crystal; symmetry; system; functional; remark; result
InGaS2; Cm; -; LDA; -; formation energy -0.63 eV/atom
Co2RuSi2; I4/mmm, tetragonal; biaxial ε_∥ = +2%, (001) plane; r2SCAN; -; "lattice constant a 3.551 Å; lattice constant c 9.771 Å; density 7.417 g/cm³; mean distance to the nearest neighbour 2.308 Å; shortest distance from Co to its first shell of neighbours 2.194 Å; longest distance from Co to its first shell of neighbours 2.511 Å"
HSY; P63/mmc, hexagonal; biaxially strained by +2% in the (11-20) plane, cell otherwise fixed; PBEsol; -; calculated band gap 1.87 eV
Al4N3P; Cm, monoclinic; -; HISS; -; calculated band gap 1.87 eV
Al2Au4BiSb2Sn3; I-42m, tetragonal; -; HSE06; -; volume 24.4 Å³/atom
cadmium diarsenide (CdAs2); I4122, tetragonal; [001] axis strained uniaxially by -0.8%; r2SCAN; -; volume 25.4 Å³/atom
HfMn2S6; P-3m1; -; LDA; -; calculated band gap 0.00 eV
Be2Cd3S4Se; Cm, monoclinic; -; PBEsol; -; calculated smallest direct gap 1.700 eV
CHfNb; P3m1, trigonal; -; PBEsol; -; "resistivity times mean free path, ρλ (in the basal plane) 8.140 10⁻¹⁶ Ω m²; resistivity times mean free path, ρλ (along c) 9.226 10⁻¹⁶ Ω m²"
FH2Na3; P-3m1, trigonal; -; PBEsol; -; volume 13.3 Å³/atom
AlB4Zn; P6/mmm, hexagonal; -; LDA; doubtful: it includes the strain energy of another functional's geometry; formation energy 0.10 eV/atom
ordered In0.4Ga0.4Al0.2As; I-4m2, tetragonal; -; r2SCAN; -; formation energy -0.45 eV/atom
Au3NbTe4; P-43m, cubic; -; PBEsol; -; "hole mass (harmonic mean over directions) 0.277 m_e; shear modulus (Hill average) 17.70 GPa; Young's modulus (Hill average) 44.64 GPa; elastic constant C11 59.06 GPa; elastic constant C12 17.24 GPa"
BaCrF6; R-3m, rhombohedral; external pressure of 12 GPa; CHGNet 0.3.0 (machine-learned potential); -; lowest optical phonon at the zone centre (negative if imaginary) -78.97 cm⁻¹
CuTi5; Cmmm, orthorhombic; -; HSE06; -; formation energy 0.09 eV/atom
AlBaSc; I4/mmm, tetragonal; -; PET-OMAD-S (machine-learned potential); -; lowest optical phonon at the zone centre (negative if imaginary) 69.80 cm⁻¹